silver tin antimonide AgSn2Sb (R3m) | optB88-vdW (remark: doubtful: it includes the strain energy of another functional's geometry) | enthalpy of formation 0.17 eV per atom
Cu3Au-type PdCu3 | PET-OMAD-S (machine-learned potential) | enthalpy of formation -0.10 eV per atom
cadmium lanthanum vanadium oxide CdLa2VO6 (R-3) | r2SCAN+D3(BJ) | enthalpy of formation -2.96 eV per atom
Ta2WGeSi5 (C2) | hybrid DFT (HSE06) (remark: doubtful: it includes the strain energy of another functional's geometry) | enthalpy of formation -0.39 eV per atom
Mo2Pd5Ir (Amm2) | PET-OMAD-S (machine-learned potential) | enthalpy of formation -0.06 eV per atom
GeHgS2 (P-3m1) | DFT (r2SCAN) | enthalpy of formation -0.19 eV per atom
ordered W0.5Mo0.5Ge2 (C2/m) | PET-OMat-S (machine-learned potential) | enthalpy of formation -0.03 eV per atom
tantalum titanium carbide TaTiC (Cm) | DFT-PBEsol | enthalpy of formation -0.62 eV per atom